r²SCAN on HSE06 geometries predicts that the Sb–vacancy pair in alpha-germanium (at the measured lattice, charge 0, spin 1/2, about Cs symmetry, nucleus: Ge with 3 Ge at 2.45 Å and 1 Sb at 2.66 Å, 6.06 Å from the atom with the most spin) (remark: the isotropic part lacks core polarization) has an isotropic ⁷³Ge hyperfine constant of -15.1 MHz and a ⁷³Ge dipolar hyperfine constant T (A∥ = a_iso + 2T) of -1.79 MHz. DD-PBE0 on HSE06 geometries gives a Pd substitutional on Si in zincblende Si0.5Ge0.5 (an ordered alloy, charge -1, spin 1/2, about C1 symmetry, nucleus: Ge with 4 Si at 2.40 Å, 5.96 Å from the atom with the most spin) (remark: not the lowest state that a search found; the ground state is unsure; sensitive to the k-mesh; the isotropic part lacks core polarization) an isotropic ⁷³Ge hyperfine constant of -15.8 MHz and a ⁷³Ge dipolar hyperfine constant T (A∥ = a_iso + 2T) of -1.49 MHz.